r²SCAN+rVV10 predicts that Ag3PdBr7 [Cm] has an energy above hull of 56 meV/atom, a cohesive energy of 2.54 eV/atom and a density of 5.39 g/cm³.
DFT-r2SCAN gives GaInZn2La2 [P3m1] an elastic constant (C11) of 122 GPa, an elastic constant (C12) of 45.5 GPa, an elastic constant (C13) of 39.6 GPa, an elastic constant (C33) of 80.4 GPa, an elastic constant (C44) of 54.7 GPa and an elastic constant (C14) of 3.6 GPa.
r²SCAN+rVV10 predicts that UHCl2 [P63/mmc] has an electron mass (in the ab plane) of 2.5 m_e and an electron mass (along c) of 5.4 m_e.
DFT-r2SCAN gives Al4ZnPd2 [P4/mmm] a resistivity times mean free path along worst axis of 14.3 ×10⁻¹⁶ Ω m².
DFT-r2SCAN predicts that In6CuNiBa2 [R-3m] has a states at the Fermi level per eV per atom of its element (Ba 5d) of 0.43, a states at the Fermi level per eV per atom of its element (Ni 3d) of 0.45, a states at the Fermi level per eV per atom of its element (Cu 3d) of 0.15, a states at the Fermi level per eV per atom of its element (In 5s) of 0.086 and a states at the Fermi level per eV per atom of its element (In 5p) of 0.27.
r²SCAN+U+rVV10 predicts that FeOCl [Pmmn] has a net magnetic moment of 0.0 μB per atom.
DFT-r2SCAN gives Au3Ba8 [R-3] a mean Bader charge (Ba) of 0.77 e and a mean Bader charge (Au) of -2.04 e.
DFT-r2SCAN gives InRh5Y2Si2 [P4/mbm] an electrons per atom (filled shells, Y 4d) of 2.0, a band centre from the Fermi level (filled shells, Y 4d) of -3.30 eV, an electrons per atom (filled shells, Rh 4d) of 8.4, a band centre from the Fermi level (filled shells, Rh 4d) of -3.09 eV, an electrons per atom (filled shells, In 5s) of 1.1 and a band centre from the Fermi level (filled shells, In 5s) of -6.52 eV.
DFT-r2SCAN predicts that NbRu5Si4 [P4/mmm] has a colour CIELAB (L*) of 72, a colour CIELAB (a*) of -2, a colour CIELAB (b*) of -1 and a colour CIELAB (C*) of 2.
DFT-r2SCAN predicts that TiMnCuS4 [Imma] has an electrons per atom (filled shells, S 3p) of 4.8 and a band centre from the Fermi level (filled shells, S 3p) of -3.79 eV.
DFT-r2SCAN predicts that Ni4Co2Sc [I4/mmm] has a field gradient Vzz (Sc) of 0.17 ×10²¹ V/m², a field gradient's asymmetry (Sc) of 0.00, a quadrupole coupling size (Sc) of 0.894 MHz, a highest NQR line (Sc) of 0.192 MHz, a field gradient Vzz (Co) of -3.55 ×10²¹ V/m² and a field gradient's asymmetry (Co) of 0.00.
r²SCAN+U+rVV10 gives Mn5CoO12 [C2/m] an elastic constant (C46) of 5.3 GPa.
DFT-HSE06 predicts that Pd8Se2S [C2/m] has a calculated band gap of 0.0 eV.
DFT-r2SCAN predicts that IrRhB [Fdd2] has a volume of 12 Å³ per atom.
DFT-r2SCAN predicts that Sn4IrNi [P4/mmm] has a nearest neighbours (Ni–Sn) of 2.70 Å and a nearest neighbours (Ir–Sn) of 2.74 Å.
DFT-r2SCAN gives Ga4ZnCu [I4/mcm] a permittivity at 633 nm (ε1) of -33 and a permittivity at 633 nm (ε2) of 41.
r²SCAN+rVV10 predicts that ZnLuCsSe3 [Cmcm] has a calculated band gap of 2.6 eV.
r²SCAN with spin–orbit coupling gives C6H8Cl2F3N3 [Cmcm] a valence spin splitting of 0.00 meV, a valence spin splitting coefficient α of 0.00 eV Å, a conduction spin splitting of 0.00 meV and a conduction spin splitting coefficient α of 0.00 eV Å.
DFT-r2SCAN predicts that GaNi3Sr2Ge4 [P-4m2] has a nearest neighbours (Ni–Ge) of 2.41 Å, a nearest neighbours (Ga–Ge) of 2.55 Å and a nearest neighbours (Sr–Ge) of 3.18 Å.
DFT-r2SCAN gives Cu2Rh2LaB [Cmm2] an interband ε2 (0.5 eV) of 65, an interband ε2 (0.75 eV) of 49, an interband ε2 (1 eV) of 45, an interband ε2 (1.25 eV) of 29, an interband ε2 (1.5 eV) of 21 and an interband ε2 (2 eV) of 18.
r²SCAN+rVV10 shifted to the HSE06 gap predicts that BiPb2NaBr8 [P2/m] has a refractive index at long wavelengths of 2.17, an electronic permittivity of 4.69, a refractive index at 589 nm of 2.30, a birefringence at long wavelengths of 0.012, a birefringence at 589 nm of 0.020 and a Abbe number of 11.
DFT-r2SCAN predicts that InPd4Mg [Cmmm] has a reflectance (450 nm) of 49 %, a reflectance (550 nm) of 56 %, a reflectance (633 nm) of 62 % and a reflectance (650 nm) of 62 %.
DFT-r2SCAN predicts that Zr2ULi2S6 [C2/m] has a resistivity times mean free path along worst axis of 85.1 ×10⁻¹⁶ Ω m².
DFT-HSE06 gives PdSe2S4Cl2 [P-1] a calculated band gap of 2.3 eV.